Calculated properties

## wurtzite gallium nitride, Ge replacing N, spin state with total moment 0 μB for defect charge +5 and 1 μB for defect charge +4, metastable form of the defect at charge +5
HISS results
remark: it has rearranged away from the named sites; the same atoms are lower as another defect; one charge is never the lowest (negative U); an unsure charge correction; such barriers missed their lab check, and real ones can be far lower
classical capture barrier from the configuration-coordinate curves (hole capture at charge +4): 0.07 eV
Marcus capture barrier (hole capture at charge +4): 0.07 eV

## wurtzite aluminum nitride (P63mc), Hg replacing Al, total magnetic moment 1 μB for q = 0 and 0 μB for q = -1
HISS results
remark: from an extrapolated curve; such barriers missed their lab check, and real ones can be far lower
classical capture barrier from the configuration-coordinate curves (hole capture at charge -1): 0.38 eV

## HfSiO4 (hafnium silicate) (I41/amd), P replacing Si, total magnetic moment 1 μB for q = -2 and 0 μB for q = -3
r2SCAN results
remark: one charge is never the lowest (negative U); it has rearranged away from the named sites; one vibration describes it poorly; such barriers missed their lab check, and real ones can be far lower
classical capture barrier from the configuration-coordinate curves (electron capture at charge -2): 0.51 eV
Marcus capture barrier (electron capture at charge -2): 0.12 eV
Marcus capture barrier (hole capture at charge -3): 1.24 eV

## InGaZnO4 (IGZO) (P2/m), Os replacing Ga, ordered cations, spin moment of 2 μB in the +1 charge state and 3 μB in the 0 charge state
HSE06 results
remark: a lower electronic state was found; such barriers missed their lab check, and real ones can be far lower
classical capture barrier from the configuration-coordinate curves (electron capture at charge +1): 0.21 eV
classical capture barrier from the configuration-coordinate curves (hole capture at charge 0): 0.66 eV